Simulation summary

When the point defect In(Al) (site 1 of 5) in NiAg4Al5 (Pm, No. 6) (site fraction 1/20) is calculated with r2SCAN+rVV10, the substitutional energy is 0.43 eV. When the point defect Ag(Pd) in L12 TiPd3 (site fraction 1/24) is calculated with r2SCAN, the substitutional energy is 1.41 eV. When vanadium incorporated on the Ni sublattice in ilmenite NiTiO3 (site fraction 1/8) is calculated with r2SCAN, the substitutional energy is -2.39 eV. We ran WC on the point defect Bi(Ge) in Zn2GeO4 (I41/amd, No. 141) (site fraction 1/4) (remark: doubtful: it includes the strain energy of another functional's geometry) and found that its substitutional energy is 2.78 eV.